Calculated properties

When the (100) surface of Zr2PdH2 (I4/mmm) (4.7 Å film) is calculated with HSE12s+SOC, the E_vac − EF is 4.0 eV.

We ran TM on the (11-20) surface of LaPd2Ga (R-3m) (6.6 Å film) and found that its E_vac − EF is 3.6 eV.

We ran DFT (PBEsol) on the (11-20) surface of La2AgSi3 (P-6m2) (8.4 Å film) and found that its E_vac − EF is 3.7 eV.

When the (100) surface of LaSc2Rh9 (C2/m) (4.2 Å film) is calculated with r2SCAN meta-GGA, the E_vac − EF is 4.4 eV.

When the (101) surface of Zr4RuRh (P4/mmm) (12.5 Å film) is calculated with DFT (PBEsol), the E_vac − EF is 3.1 eV.

We ran HSE06 hybrid DFT on the (111) surface of Ba2Sr6Au (Fm-3m) (21.1 Å film) and found that its E_vac − EF is 2.5 eV.

We ran HISS on the (100) surface of YPd2Ga (Pnma) (10.9 Å film) and found that its E_vac − EF is 4.3 eV.

When the (100) surface of Sc4Ru3Co (I4/mmm) (6.7 Å film) is calculated with DFT (PBEsol), the E_vac − EF is 4.3 eV.

When the (11-20) surface of Pb4SnSeTe4 (R-3m) (6.7 Å film) is calculated with DFT (PBEsol), the E_vac − EF is 4.2 eV.

When the (10-10) surface of MgAu4CuAl2 (R-3m) (3.9 Å film) is calculated with HSE12, the E_vac − EF is 4.2 eV.

We ran PBEsol+SOC on the (110) surface of AmP (Fm-3m) (10.0 Å film) and found that its E_vac − EF is 3.3 eV.

We ran r2SCAN meta-GGA on the (100) surface of Ni2ZrGe2 (I4/mmm) (3.8 Å film) and found that its E_vac − EF is 4.5 eV.